DFT-r2SCAN predicts that polar orthorhombic (Pca21) HfO2 with Sr on 3.12% of the cation sites and compensating vacancies on 1.56% of the O sites ((001) film at +2% biaxial strain, one quasi-random Hf31SrO63 cell, single domain, axis 1 the long one and 3 along the polarization as counted from fluorite) (remark: not checked against measurements) has an elastic stiffness constant C44 of 84 GPa, an elastic stiffness constant C55 of 55 GPa and an elastic stiffness constant C66 of 98 GPa.
HSE06 on r2SCAN geometries gives an O atom (bonded to 2 In and 1 Ga; 3.55 Å from the defect) at interstitial H (charge +1; as a hydroxyl; nearest metals In at 2.6 Å, Ga at 2.8 Å, In at 2.8 Å, Ga at 3.0 Å and Ga at 3.0 Å) in amorphous In-Ga oxide (In:Ga = 1:1) (remark: such values missed their lab check; a learned potential made the glass) a ¹⁷O QCC (C_Q) of 5.21 MHz.
r2SCAN-D4//ωB97X-D3(BJ) gives the gas-phase dissociative electron attachment e⁻ + GaMe2Et → GaMe2 + C2H5⁻ (remark: not checked against measurements) a thermodynamic energy threshold E_thr at 0 K of 3.18 eV.
r2SCAN+rVV10 predicts that an isolated Ag adatom on Cu(100) under 1.5% biaxial tensile strain has a d_min(adatom–Cu) at the saddle point of the lowest-energy hopping path of 2.46 Å, an adatom height at the transition state of the easiest hop, relative to the clean surface's outermost atom of 2.01 Å, a Bader charge at the transition state for the most favourable hop of -0.02 e and an absolute Hirshfeld spin moment of the adatom at the saddle point of the easiest hop of 0.00 Bohr magnetons.
DFT-PBEsol gives an unsupported (100) film with a thickness of 2.94 nm, made of Pt in Fm-3m (15 monolayers, 300 K, transport along [001]) (remark: not checked against measurements) a Sharvin conductance per width GSh/W at a Fermi-level offset of -0.2 eV of 70.3 G₀/nm, a Sharvin conductance per width GSh/W at a Fermi-level offset of -0.1 eV of 69.6 G₀/nm, a Sharvin conductance per width GSh/W at a Fermi-level offset of +0.1 eV of 55.1 G₀/nm and a Sharvin conductance per width GSh/W at a Fermi-level offset of +0.2 eV of 47.8 G₀/nm.
DFT-r2SCAN predicts that the fcc Ir(111) / 4 atomic planes of fcc Rh(111) / fcc Ir(111) junction (bottom layer first, strain ≤ 0.8%, close-packed directions parallel, both leads aligned) (remark: an idealized interface) has a bottom Ir net Bader charge per unit interface area of -0.5 e/nm², a σ_Bader(Rh) of 1.1 e/nm² and an areal Bader charge density of the top Ir of -0.5 e/nm².
HSE06 on r2SCAN geometries gives an In atom (neighbours O at 2.09, 2.11, 2.17, 2.20 and 2.23 Å; nearest metal In at 3.06 Å; 4.45 Å from the defect) at an O vacancy (charge +1; the missing O was bonded to 2 In and 2 Zn; nearest metals Zn at 2.0 Å, In at 2.1 Å, In at 2.3 Å, Zn at 2.5 Å and In at 3.2 Å) in amorphous indium gallium zinc oxide with an atomic ratio of In:Ga:Zn = 1:1:2 (remark: not checked against measurements; a learned potential made the glass; this method's Ga and In couplings were 30 to 70% too small in two measured radicals; the isotropic part lacks core polarization; this form is never the stable one in HSE06) a ¹¹⁵In hyperfine tensor average (Axx + Ayy + Azz)/3 of 151 MHz, a ¹¹⁵In HFCC (smallest-magnitude principal component) of 148 MHz, an intermediate-magnitude principal value of the ¹¹⁵In hyperfine tensor of 148 MHz and a ¹¹⁵In A-tensor principal value (largest by absolute value) of 156 MHz.
r2SCAN on HSE06 geometries gives a Ni interstitial (Ni_i) in monoclinic HfO2 (charge +1, spin 1/2, about Ci symmetry, nucleus: O with 1 Ni at 1.99 Å and 3 Hf at 2.11 to 2.16 Å, 1.99 Å from the atom with the most spin, mean of 2 alike) (remark: in a test radical the isotropic part was over 25% off the all-electron value) a Fermi contact hyperfine coupling a_iso of ¹⁷O of -36.3 MHz and an axial component of the ¹⁷O hyperfine tensor, (A∥ − A_iso)/2 of -8.53 MHz.
HSE06-D3(BJ)//r2SCAN+rVV10 gives the etch step (*N)3Si(NH2) + HF(g) + H2O(g) → (*N)2SiF(NH2) + *NH + H2O(g) (HF breaking the Si-N back bond, with H2O as the proton's relay) on a-Si3N4 surface at coverages of 4.3 nm⁻² for NH2 and 4.3 nm⁻² for NH (surface Si with pre-reaction bonds to N of 1.73, 1.73, 1.79 and 1.79 Å, of which the 1.79 Å one breaks, lateral cell area 1.16 nm²) (remark: r2SCAN+rVV10 missed its lab check on barriers; a higher saddle may lie on the way; a lower path may exist; its edge-sharing tetrahedra may be unusually reactive; one patch of a glass that a learned potential made; one site of one small amorphous model; the surface is metastable, as it has a lower form) a reaction barrier measured from the adsorbed initial state of 1.34 eV, a TS energy relative to isolated reactants of -0.35 eV and a reverse activation barrier with respect to the adsorbed final state of 0.66 eV.
HSE06-D3(BJ)//r2SCAN+rVV10 gives the etch step *In + *OH + HI(g) → *In-I + H2O(g) (HI turning OH into H2O, with its I going to In) on amorphous InGaZnO4 with an OH coverage of 6.9 nm⁻² (1.16 nm² surface cell) (remark: not checked against measurements; a better way to the gas may need less; no saddle was found; one patch of a glass that a learned potential made; the barrier from the intact adsorbed state is unknown; the surface is metastable, as it has a lower form) a highest overall barrier between any state and a later state, with the desorption step counted of 0.46 eV.
rev-vdW-DF2//r2SCAN+rVV10 predicts that WF6 on α-cristobalite SiO2(101) with 2.4 trimethylsiloxy and 2.4 OH groups per nm² (intact molecule, surface coverage 0.61 nm^-2) (remark: not checked against measurements; one of several forms of this termination) has an electronic adsorption energy ΔE_ads, exothermic negative of -0.20 eV.
r2SCAN+rVV10 gives a regular Zn-O bond near the interface of amorphous SiO2 on amorphous InGaZnO4 (0.6 Å into the amorphous SiO2 from interface 1, total charge 0, reaction: Zn-O + H2O → Zn-OH + H-O) (remark: one path at one site in one model; the bonds that change differ from those named; not checked against measurements) an energy of the reaction-path starting point relative to the neutral site and H2O at infinite separation of -0.52 eV, a transition-state energy, ETS, with the bare neutral site and H2O in the gas phase as the energy zero of 1.41 eV and a final-state energy relative to the isolated neutral site and gas-phase H2O of 1.14 eV.
DFT-HSE06 predicts that the H-O pair (H_i–O_i) in ordered Hf0.5Zr0.5O2 in Pc (chemically ordered alloy, most stable configuration at every charge state) (remark: not checked against measurements) has a V_rel (q = +1, EF = VBM) of 8.6 Å³, a relaxation volume for q = +1, EF at the CBM of 10.3 Å³, a gradient of formation energy against tensile biaxial strain, (001) plane, charge +1, p-type limit (EF at VBM) of -80 meV/% and a formation energy strain slope, uniaxial tension ∥ [100], q = +1, EF − E_VBM = 0 of -54 meV/%.
r2SCAN ΔSCF on r2SCAN+rVV10 geometries gives a C atom (in C5H7CuO2; bonded to H and 2 C, and to Ru of the surface) of the adsorbed product of the step Cu(acac)2 → Cu(acac)* + acac* on clean Ru(0001) (adsorbed at an areal density of 0.99/nm²) (remark: not checked against measurements; the product may have lower forms) a C 1s binding energy shift relative to C bonded to 4 H in gas-phase CH4, with the work function of the adsorbate-free surface added of -1.71 eV, an initial-state contribution to ΔCEBE(C 1s) w.r.t. C bonded to 4 H in an isolated CH4 molecule, with the work function φ of the adsorbate-free slab added of 2.24 eV and a final-state (FS) term of the C 1s CLS (ref. C bound to 4 H in CH4 gas, adsorbate-free surface WF added) of -3.95 eV.
harmonic transition-state theory on rev-vdW-DF2 predicts that the H-transfer step from adsorbed CH3CNHCH3 to the Rh(111) surface, CH3CNHCH3* → CH3CNHCH2* + H* (remark: this method missed its lab check on barriers) has a log10 of the forward rate coefficient in s⁻¹ at 200 °C of 5.3, a log10 of the forward rate coefficient in s⁻¹ at 300 °C of 6.6, a log10 of the forward rate coefficient in s⁻¹ at 400 °C of 7.5 and a log10 of the backward rate constant in site⁻¹ s⁻¹ at 300 °C and unit coverages of 5.9.
LC-ωPBE-D3(BJ)/SMD//B3LYP-D4 with no outer waters and a literature proton hydration energy gives the dissociation of aqueous [Ru(C2H4NO2)(H2O)4]²⁺ into [Ru(C2H4NO2)(OH)(H2O)3]⁺ and H⁺ (ligand, in any protonation state: glycinate) (remark: the same calculation in ωB97M-V/SMD missed its lab check; the method's mean absolute error on like measurements is 4.1 log units) a pK_a at 25 °C of -0.2.
a collision-limit estimate on CCSD(T)//PBE0-D3(BJ) predicts that the gas-phase reaction GaMe2Et → GaMeEt + Me (remark: not checked against measurements) has a log10 of an upper bound on the high-pressure rate constant in s⁻¹ at 200 °C of -17.1, a log10 of an upper bound on the high-pressure rate constant in s⁻¹ at 300 °C of -11.0 and a log10 of an upper bound on the high-pressure rate constant in s⁻¹ at 400 °C of -6.7.
DFT-PBEsol predicts that P on Be's site in wurtzite BeO in P63mc (charge +3) (remark: from a small supercell, whose images affect the defect strongly; the force constants are rough) has an on-site force constant of P along the softest direction of 55.9 eV/Å², a P self-force constant in the principal direction of intermediate stiffness of 60.7 eV/Å² and an on-site force constant of P along the stiffest direction of 60.7 eV/Å².
r2SCAN with semicore states gives an O atom (bonded to 1 In and 2 Ga at 1.85 to 2.03 Å) in amorphous In-Ga oxide (In:Ga = 3:1) (defect-free, quenched sample 4) (remark: such values missed their lab check; a learned potential made the glass) a ¹⁷O QCC (C_Q) of 6.16 MHz.
ωB97X-D3(BJ) predicts that the gas-phase protonolysis TS for TiBr4 + (CH3)2NNH2 → Ti(CH3N(CH3)NH)Br3 + HBr (singlet PES) has a d(Ti–Br) of the breaking bond of 3.72 Å, an order of the breaking titanium-bromine bond from Mayer analysis of 0.11, a d(H–N) of the breaking bond of 1.16 Å, an order of the breaking hydrogen-nitrogen bond from Mayer analysis of 0.56, a forming Ti–N bond length of 2.01 Å and a Mayer bond index for the forming Ti-N bond of 1.18.
HSE06 on r2SCAN geometries gives one Ga interstitial in porous carbon-doped oxide (SiCOH) with a methyl-to-Si ratio of 2/3 (q = +1 e, averaged over the simulation cells) (remark: not checked against measurements; the glass is a bond-switching model) an activation barrier for moving 10 Å from the ground-state site of 0.45 eV.
RPBE//rev-vdW-DF2 predicts that the CH3CH2CH2 adsorbate on the Si termination of hexagonal MoSi2(10-11) (remark: the same calculation in rev-vdW-DF2 missed its lab check) has an energy of formation from CH4(g) and H2(g) of 2.07 eV.
DFT-r2SCAN gives O interstitial in amorphous In-Zn-O (In:Zn = 1:3) (site that forms a peroxide in charge state 0, with one O bonded to Zn at 1.95 Å and In at 2.21 Å and the other to Zn at 1.95 and 2.06 Å) (remark: a learned potential made the glass; not checked against measurements, and a related check on crystals missed; the RPA puts such levels lower in energy; one site in one model; includes a lasting rearrangement of the glass) a transition level (0/−2) below Ec of 0.14 eV.
RPBE gives N atom adsorbed on bare TiN(100) (areal density of adsorbates: 0.86 nm⁻²) (remark: a bond of the surface opens) a minimum N-Ti distance between adsorbate N and surface Ti of 2.17 Å.